DFT results

When the Ag-Zn compound AgZn [P4/mmm] (started as P4/mmm) is calculated with DFT (PBEsol), the elastic stiffness c13 is 113.2 GPa, the elastic stiffness c33 is 114.2 GPa, the elastic stiffness c44 is 68.44 GPa, the ν$_H$ is 0.403, the longitudinal sound speed in the polycrystalline material is 3.923 km s⁻¹ and the S-wave velocity of the polycrystalline material is 1.583 km s⁻¹. We ran DFT (PBEsol) on the yttrium scandium indium nitride Y$_6$ScInN$_8$ [C2/m] (+2% biaxial strain in the (001) plane) and found that its electron band mass is 0.31 mₑ.